RbGeCl3 [Amm2] / WC (remark: doubtful: it includes the strain energy of another functional's geometry) / energy per atom referenced to the R-3 structure -57.59 meV per atom
HgMoF6 [Fm-3m] / r2SCAN+rVV10 (remark: doubtful: it includes the strain energy of another functional's geometry) / energy per atom referenced to the R-3 structure 78.95 meV per atom